Simulation summary

With r2SCAN+U, we obtain for CsO₂ (Immm) a magnetization M of 0.33 Bohr magnetons per atom.
Calculations on Tl₂Al₄Te₉ (P4/m) with r2SCAN+rVV10 yield a magnetization M of 0.00 Bohr magnetons per atom.
With r2SCAN, we obtain for SrOs₂O₆ (R32) a magnetization M of 0.00 Bohr magnetons per atom.
Calculations on Sm₅ZnBi₃ (P6₃/mcm) with r2SCAN (remark: 4f moments left out; the magnetic order is undecided) yield a magnetization M of 0.07 Bohr magnetons per atom.
Calculations on Li₂MnF₄ (Imma) with r2SCAN+U yield a magnetization M of 0.00 Bohr magnetons per atom.
Calculations on MnCrO3 (Ibca) with r2SCAN yield a magnetization M of 0.00 Bohr magnetons per atom.
With r2SCAN, we obtain for YNiPt₂ (Cmcm) a magnetization M of 0.00 Bohr magnetons per atom.
With r2SCAN+U+rVV10, we obtain for Na₂TiCl₄ (Pbam) a magnetization M of 0.00 Bohr magnetons per atom.
With r2SCAN, we obtain for CaSc₂O₄ (Cmcm) a magnetization M of 0.00 Bohr magnetons per atom.
Calculations on Pr2MgReO6 (P21/c) with r2SCAN (remark: 4f moments left out) yield a magnetization M of 0.00 Bohr magnetons per atom.
With r2SCAN+rVV10, we obtain for CoAs₂P (Immm) a magnetization M of 0.00 Bohr magnetons per atom.
With r2SCAN+rVV10, we obtain for NiMn₂P₃O₉F₃ (Cmc2₁) a magnetization M of 0.00 Bohr magnetons per atom.
With PBE, we obtain for NiAs-type IrSn a magnetization M of 0.00 Bohr magnetons per atom.
Calculations on FeWO₄Cl (P4/nmm) with r2SCAN+U+rVV10 yield a magnetization M of 0.00 Bohr magnetons per atom.
Calculations on Nb₂MoRh (P4₂/mmc) with PBE yield a magnetization M of 0.00 Bohr magnetons per atom.
With r2SCAN, we obtain for HfZr₂Bi₃ (Cmcm) a magnetization M of 0.00 Bohr magnetons per atom.